First-principles data

Formula, Theory, "r(Nb-Br), leaving ligand, reactant geometry [angstrom]", Overall Wiberg-Mayer bond order between the leaving ligand and the rest of the complex, Relaxed force constant of the breaking bond [N/m], "q_Bader(LG), reactant (LG = leaving group) [e]", Electronic dissociation energy with fragments kept at their geometries in the reactant [kJ mol⁻¹]
gas-phase reaction NbF4Br → NbF4 + Br, PBE0-D3(BJ), 2.404, 1.11, 219, -0.43, 388